- a free-standing (100) film of 2 cation layers cut from polar orthorhombic (Pca21) ZrO2, polar axis c, with 2 H2O taken up on each face per 26 Å² cell: r2SCAN+rVV10 (remark: not checked against measurements) effective coordination number in cation layer 1 (counted from the surface, mean of both faces) 6.4
- T-phase (P42/nmc) HfO<sub>2</sub> (101) film with 6 layers of metal ions and vacuum on both sides, indices w.r.t. 3.6×3.6×5.2 Å cell, 1×2 in-plane repeat, clean: r2SCAN+rVV10 (remark: not checked against measurements; it may have no barrier to the lower form; only metastable) effective coordination number in cation layer 1 (counted from the surface, mean of both faces) 5.8, effective coordination number in cation layer 2 (counted from the surface, mean of both faces) 6.9, effective coordination number in cation layer 3 (counted from the surface, mean of both faces) 6.8
- a free-standing (111) film of 8 cation layers cut from polar orthorhombic (Pca21) Hf0.5Zr0.5O2, polar axis c, Hf and Zr in alternate planes, in-plane lattice relaxed, with areas as cut, bare: r2SCAN+rVV10 (remark: not checked against measurements) effective coordination number in cation layer 1 (counted from the polarization's positive face) 5.6, effective coordination number in cation layer 2 (counted from the polarization's positive face) 6.7, effective coordination number in cation layer 3 (counted from the polarization's positive face) 6.6, effective coordination number in cation layer 4 (counted from the polarization's positive face) 6.6, effective coordination number in cation layer 5 (counted from the polarization's positive face) 6.6, effective coordination number in cation layer 6 (counted from the polarization's positive face) 6.6